When the (001) surface of Ag (Fm-3m) is measured, the work function is 4.64 eV (fcc, single crystal, (001) face).
Q: What does r2SCAN meta-GGA give for a face-centered cubic Ag(001) slab (8.1 Å thick)?
A: The electron work function is 4.1 eV.

Q: What does GGA-PBEsol give for a Co2ThSi2(100) slab in I4/mmm (6.0 Å thick)?
A: The electron work function is 4.2 eV.

Q: What does DFT-LDA give for a 2D slab of Sn2NbSe6 in C2/m (1 monolayer)?
A: The electron work function is 5.7 eV.

Task: estimate the r2SCAN meta-GGA result for a RuTiO4(010) slab in Cmmm (10.0 Å thick) (remark: doubtful).
Answer: electron work function 5.9 eV

Q: What does r2SCAN meta-GGA give for a Si3C(100) slab in Pmn2_1 (8.4 Å thick)?
A: The electron work function is 4.9 eV.

Measurements on ZrN (Fm-3m) find a work function of 3.9 eV.
Task: estimate the r2SCAN meta-GGA result for the (001) surface of rock-salt ZrN in Fm-3m (11.4 Å film) (remark: doubtful: the k-mesh, or the interpolation on it, may be too coarse).
Answer: electron work function 2.2 eV

Task: estimate the GGA-PBEsol result for a LaSbTe(100) slab in P4/nmm (6.5 Å thick).
Answer: electron work function 4.3 eV

Q: What does DFT-LDA give for the (001) surface of Sc2AlAs3 in Immm (11.5 Å film)?
A: The electron work function is 4.3 eV.